| crystal | space group | theory | fraction of electron scattering due to polar phonons in the pure crystal at 900 K [%] | best-to-worst-axis S²σ ratio at 900 K from AMSET, at the electron concentration that maximizes the best-axis S²σ | AMSET power factor at 900 K and optimal electron doping along the most favourable axis [μW/(cm K²)] | electrical conductivity at an electron concentration of 10¹⁹ cm⁻³ and 900 K (AMSET) [S/cm] | AMSET carrier mobility at an n-type doping level of 10¹⁹ cm⁻³ and T = 900 K [cm²/Vs] |
|---|---|---|---|---|---|---|---|
| LaInO3 | P63cm | AMSET without the carriers' screening of phonons (r²SCAN's bands fitted to HSE06's, with spin-orbit coupling) | 99 | 1.4 | 2.7 | 13 | 8 |